First-principles data

Compound & Space group & Method & Remark & Formation energy [eV per atom] \\
\hline
Zr$_{3}$Hf$_{3}$GeSi$_{2}$ & P$\bar{6}$2m & DFT-r2SCAN & - & -0.77 \\
NbIr2Rh & Cmcm & MACE-MPA-0 (machine-learned potential) & - & -0.55 \\
IrCr2BiO8 & Cmmm & DFT (LDA) & doubtful: it includes the strain energy of another functional's geometry & -1.65 \\
ScPt$_{6}$Cd & P4/mmm & DFT-r2SCAN & - & -0.70 \\
MoW2Ge & Ama2 & WC & doubtful: it includes the strain energy of another functional's geometry & 0.05 \\
V$_{5}$W$_{4}$ & P$\bar{3}$m1 & RPA@r2SCAN & - & -0.06 \\
Rb$_{2}$PbBr$_{2}$I$_{2}$ & I4/mmm & AM05 & doubtful: it includes the strain energy of another functional's geometry & -1.32 \\
Pb2SeTe & Pmn21 & rev-vdW-DF2 & - & -0.47 \\